low quartz (SiO₂), Ge_Si by HSE06 (remark: shallow levels aren't counted) -> most positive stable charge state 0 e, lowest charge at which the defect is stable -1 e
ordered Zr₀.₂₅Ti₀.₇₅Sb(01-12) surface in R3, Sb termination above TiSb by r²SCAN -> mean surface excess energy per unit area 1.05 J m-2, average isotropic surface stress (positive = tensile) 2.4 N/m
La₂MgZnTe₅ in Cmc2₁, Va_Te, at (0, 0.29, 0.02), Wyckoff 4a by DD-RSH-CAM (remark: further charges may be stable) -> ε(2+/+) − Ev 1.11 eV, Ec − ε(2+/+) 0.29 eV, ε(+/0) − Ev 1.28 eV, Ec − ε(+/0) 0.13 eV
orthorhombic LiTiO(PO₄), (001)-oriented surface, a half layer of O termination above Ti, O, P, O, Li₂O₂, O, P, O, Ti and 4 O, from the bulk band edges by HSE06 -> valence band maximum below the vacuum level 7.67 eV
ZnO(21-30) surface in P6₃mc, ZnO (out of Zn₃O₃) termination above Zn₂O₂ (out of Zn₃O₃) and Zn₂O₂ by r²SCAN -> surface energy 1.27 J m-2
LaScₓPd₁₋ₓO₃ (x = 0.75) in Pnma, configurationally random alloy by r²SCAN -> average Sc–O nearest-neighbor distance 2.10 Å, average Pd–O nearest-neighbor distance 2.10 Å
K₂LiInAs₂ in Cmce, Li_In by r²SCAN+rVV10 with HSE06 band edges (remark: further charges may be stable) -> unpaired electron count at charge -1 1, unpaired electron count at charge -2 0.00
D019 ZrNi₃ in P6₃/mmc, neutral Va_Ni, nickel chemical potential at its upper limit by r²SCAN -> formation energy before geometry optimization 1.75 eV, change in total magnetic moment 0.0 Bohr magnetons
RbNdTa₂O₇(102) surface in P4/mmm, a half layer of O termination above O and O, from the bulk band edges by HSE06 (remark: 4f levels left out) -> electron affinity χ 3.58 eV
Ir₂AuZn₃(010) surface in Cmmm, AuZn termination above Ir and, on the other side, Ir termination above Zn by r²SCAN -> mean surface excess energy per unit area 1.78 J m-2, average isotropic surface stress (positive = tensile) 3.0 N/m
olivine-type MgAl₂S₄, Fe_Mg, at the allowed chemical potentials that minimize its formation energy by r²SCAN with HSE06 band edges (remark: further charges may be stable) -> defect formation energy with EF halfway between the VBM and CBM 0.26 eV
cubic SrNbO₃(110) surface, a half layer of O termination above SrNbO by r²SCAN -> work function Φ 2.86 eV
BaZn(CO3)F2 in P63/m, S on F's site by r²SCAN with HSE06 band edges (remark: further charges may be stable) -> unpaired electron count at charge +3 0.00, unpaired electron count at charge +1 0.00, unpaired electron count at charge 0 1, unpaired electron count at charge -1 0.00
Ca₆GaN₅ in P6₃/mcm, La_Ca, at the allowed chemical potentials that minimize its formation energy by r²SCAN with HSE06 band edges -> E_form at the VBM (q = +1) -1.36 eV, E_form at the VBM (q = 0) 0.24 eV
Bi₃InO₆ in R-3, Biᵢ by DD-RSH-CAM -> ε(5+/3+) − Ev 1.43 eV, Ec − ε(5+/3+) 2.58 eV, ε(3+/+) − Ev 2.59 eV, Ec − ε(3+/+) 1.41 eV
KNaLaNbO₅ in P4/nmm, Ti_Nb by DD-RSH-CAM (remark: further charges may be stable) -> ε(+/0) − Ev 2.43 eV, Ec − ε(+/0) 4.33 eV, ε(0/-) − Ev 2.60 eV, Ec − ε(0/-) 4.16 eV
Al₂Se₂S in C2/m by r²SCAN+rVV10 -> E_exf 15.7 meV/Å², E_exfoliation 36 meV atom⁻¹, single-layer ionisation potential 6.55 eV, monolayer EA 3.96 eV
Ca₂Pd₂Al(100) surface in C2/c, Ca termination above Pd by r²SCAN -> displacement of surface calcium atoms away from the middle of the slab 0.13 Å
Cu₂Zn₀.₆₂₅Mg₀.₃₇₅SiS₄ in Pmn2₁, configurationally random alloy by HSE06 -> Ec(k ≈ (0, 0, 0.4)) − E_VBM 3.07 eV, Ec(k ≈ (0, 0, 0.22)) − E_VBM 3.08 eV
Rh₃Si₄(100) surface in Pnma, Rh termination above Si by r²SCAN -> displacement of surface rhodium atoms away from the middle of the slab -0.12 Å
Mg₂B₂₄C(001) surface in P-4n2, 2 B termination above 10 B, from the bulk band edges by r²SCAN -> valence band maximum below the vacuum level 5.93 eV
YMgGa(0001) surface in P-62m, Mg₃Ga₂ termination above Y₃Ga and, on the other side, Y₃Ga termination above Mg₃Ga₂ by r²SCAN -> mean surface excess energy per unit area 1.42 J m-2, average isotropic surface stress (positive = tensile) -0.1 N/m
Sc2RuIn in P4/mmm, (001) surface, ending in Sc over Ru by r²SCAN -> work function Φ 2.92 eV
BaAg₂O₂ in I4₁/amd, Oᵢ by HSE06 (remark: further charges may be stable) -> ε(0/2-) − Ev 1.81 eV, Ec − ε(0/2-) 1.25 eV
AlSb₁₋ₓPₓ (x = 0.745) in F-43m, configurationally random alloy by r²SCAN+rVV10 -> average volume per atom 22.4 Å³ per atom
Ca₄Pt₃Au(100) surface in P4/mmm, Ca₂PtAu termination above Ca₂Pt₂ by r²SCAN -> work function Φ 2.95 eV
Ba₂P₂Se₆ in P2₁/c, Va_Se, 4e site at (0.33, 0.52, 0.26), most favorable growth conditions for the defect by r²SCAN+rVV10 with HSE06 band edges -> defect formation energy with EF halfway between the VBM and CBM 0.58 eV
BaₓSr₁₋ₓMoO₄ (x = 0.25) in I4₁/a, configurationally random alloy by r²SCAN -> average volume per atom 15.2 Å³ per atom
Pt₅InP in P4/mmm, Ca at infinite dilution by r²SCAN (remark: it replaces In) -> ΔH_sol at saturation 0.47 eV, volume change 2.1 Å³ per solute atom
ordered Cd₀.₂₅Zn₀.₇₅Se in P-43m, Va_Zn, at the allowed chemical potentials that minimize its formation energy by r²SCAN with HSE06 band edges -> E_form at the VBM (q = +2) 1.55 eV, E_form at the VBM (q = 0) 2.27 eV, E_form at the VBM (q = -1) 2.45 eV, E_form at the VBM (q = -2) 3.40 eV
Li2SeO4·H2O in P21, (001) surface, ending in H over O, from the bulk band edges by HSE06 -> electron affinity χ 2.33 eV
LuCoC in P4₂/mmc by r²SCAN -> formation energy from the elements -0.39 eV/atom